formula & symmetry & functional & result \\
\hline
monoclinic Ba$_{2}$VSeS$_{3}$ & P2$_{1}$ & DFT-r2SCAN & calculated density 4.188 g/cm3; mean distance to the closest neighbouring atom 2.493 Å; a 6.805 Å; b-axis length 6.783 Å; c 9.119 Å; β (conventional cell) 109.4 ° \\
orthorhombic ZnCd$_{2}$Te$_{3}$ & Cmc2$_{1}$ & DFT-r2SCAN & hole effective mass (harmonic mean over directions) 0.256 m₀ \\